Computed values

Q: What does r2SCAN+D3(BJ)-ATM give for I substituting for Se (site 5 of 5) in Zr2Sn3S5Se5 (P3m1) (1 in 15) (remark: doubtful)?
A: The calculated widest band gap in the vicinity of the Fermi level is 0.613 eV.